DFT results

DFT (PBEsol) gives In3Se4 (110) [#12] (11.4 Å film) a surface energy γ of 0.2 J m⁻².
r2SCAN meta-GGA predicts that a (100) slab of ruthenium monoboride (RuB) [#71] (7.2 Å film) has a vacuum work function of 4.8 eV.
MACE-MPA-0+D3(BJ) (machine-learned potential) predicts that a neutral vacant aluminum site (Va_Al) (next to 4 P) in Al8NP7 [#115] (64-atom cell, from the pure elements) has an E_f of 3.8 eV.
DFT-LDA predicts that a zinc-on-gallium substitution (Zn_Ga) in Ga2InCa5 [#140] (25% Zn) has a N(E) within ~0.4 eV of EF of 0.873 states/eV per atom.
DFT (PBEsol) gives Rh5VTi6 (010) [#65] (19.3 Å film) a N(E) within ~0.2 eV of EF of 0.804 states/eV per atom.
PBEsol+DMFT predicts that Fe2LaSi (11-20) [#166] (4.0 Å film) has a long-time d-shell moment in the paramagnet (maximum over sites) of 1.905 μ_B, a largest instantaneous d-shell magnetic moment of 2.391 μ_B and a mass enhancement factor of 4.489.
DFT (PBEsol) predicts that Co5Ca2Ge4 [#12] has a formation energy per atom of -0.4 eV per atom.
rev-vdW-DF2 gives a silicon-on-arsenic substitution (Si_As) in AuTa4C2As [#187] (1 in 4) (remark: doubtful: it includes the strain energy of another functional's geometry) an energy of substitution of 0.3 eV.